Formula	Symmetry	Theory	ε′(633 nm)	Imaginary relative permittivity (2nk) at 633 nm
Hf3Ga2Al2	Immm	r²SCAN	4.6	18
Cu₄MgY	F4̄3m, no. 216	r²SCAN	-12	14
Ca2PdAuAs2	P-6m2	r²SCAN	6.8	10
Au₄YCa	Amm2, no. 38	r²SCAN	-4.8	18
Sn₃CuBa	I4mm, no. 107	r²SCAN	-2.7	23
Zn₁₃Mo	C2/m, no. 12	r²SCAN	5.4	31
Ga₄In₃Pd₄	Immm, no. 71	r²SCAN	-10	16
Pt₃NiBa₂Sb₄	P4̄m2, no. 115	r²SCAN	-2.1	12